Calculated properties

GGA-PBE run on ordered Y2Hf0.5Zr0.5O5 (Amm2), under biaxial strain of +1.5% in the (100) plane finished: longest Y–neighbour distance in the first coordination sphere = 2.451 Å, (100) out-of-plane strain = -0.979 %
GFN1-xTB (tight binding) run on SnSi5 (I-4m2), uniaxially strained by -1.2% along [100] finished: E_strained − E_unstrained = 1.150 meV per atom, applied uniaxial stress (σ > 0 for tension) = -1.307 GPa
GW (G0W0 from PBE) run on tetragonal lead titanate finished: calculated smallest valence-to-conduction band gap at the same k-point = 4.545 eV
GGA-PBEsol run on corundum-type indium oxide (R-3c), under +3% shear between [1-100] and [0001] finished: conduction-band effective mass = 0.15 m0; vs experiment: unstrained In2O3 (Ia-3): electron mass 0.3 m_e (crystalline)